Computed values

r2SCAN run on HfCu2S2Se in P-1, Br-on-Se substitution (Br_Se), 1 of 4 replaced finished: substitution energy E_sub = 1.15 eV
r2SCAN run on Ir6CrTi in P4/mmm, neutral Cr antisite on the Ti site (Cr_Ti), 32-atom supercell finished: density of states within about 0.4 eV of the Fermi energy = 0.731 states/eV per atom, spin polarization near the Fermi level = 28.73 %, net magnetic moment of the simulation cell (spin only) = 6.025 Bohr magnetons, maximum atom-resolved spin moment = 2.356 Bohr magnetons
PBEsol run on Nb2Co, (101) film, about 10 Å thick, with Fe for the outermost Co finished: density of states within about 0.2 eV of the Fermi energy = 1.214 states/eV per atom
LDA run on L10 VIr in P4/mmm, (101) surface, 13.1 Å film finished: density of states within about 0.2 eV of the Fermi energy = 0.871 states/eV per atom
AM05 run on Ag5Pd4 in I4/mmm, Cd-on-Ag substitution (Cd_Ag) (next to 6 Ag and 6 Pd), 1 of 15 replaced (remark: doubtful: it includes the strain energy of another functional's geometry) finished: substitution energy E_sub = -0.79 eV
PBEsol run on Au2Cu in Pnma finished: heat of formation = -0.03 eV/atom
HSE06 run on W2Ta3N5 in Amm2, neutral Ta antisite on the W site (Ta_W) (site 1 of 2), 50-atom cell, μ_i = μ_i(pure element) (remark: doubtful: it includes the strain energy of another functional's geometry) finished: defect formation enthalpy ΔH_f = -2.62 eV
r2SCAN run on YBO2Se in Cmc2_1, Cl-on-O substitution (Cl_O) (next to 2 B), 1 of 12 replaced finished: substitution energy E_sub = 6.61 eV
r²SCAN+rVV10 run on BiTe2 in C2/m, 2D form, 1L finished: valence band maximum below the vacuum level = 5.10 eV
HSE06 run on NbTa2Hf3N6 in P3m1 finished: density of states within about 0.4 eV of the Fermi energy = 0.225 states/eV per atom
HSE06 run on La2Fe2CoPtB4 in C222 finished: Hill shear modulus = 91.53 GPa, isotropic Young's modulus in the Voigt–Reuss–Hill (VRH) scheme = 226.1 GPa, highest zone-center phonon frequency of the computed cell = 726.9 1/cm, Poisson's ratio from the Hill-averaged bulk and shear moduli = 0.235, polycrystalline longitudinal sound velocity = 5.688 km s⁻¹, shear sound speed (polycrystalline) = 3.348 km s⁻¹
HSE06 run on TaW5Mo2 in I4/mmm, neutral Mo-on-W antisite (next to 8 W), 32-atom cell, from the pure elements (remark: doubtful: it includes the strain energy of another functional's geometry) finished: defect formation enthalpy ΔH_f = 0.01 eV
HSE06+D3(BJ) run on SnTiSSe3 in Cm finished: calculated VBM–CBM gap = 0.00 eV
r2SCAN run on Mo2TiWTe8 in P-6m2, Sb-on-Te substitution (Sb_Te) (site 1 of 4), 1 of 24 replaced finished: density of states within about 0.4 eV of the Fermi energy = 0.314 states/eV per atom
PBEsol run on AuRh2La2 in Cmmm, (110)-oriented surface, 3.8 Å thick film finished: density of states within about 0.2 eV of the Fermi energy = 0.659 states/eV per atom
HSE06 run on Ga3ZnY3Ge2 in P-62m finished: density of states within about 0.2 eV of the Fermi energy = 0.250 states/eV per atom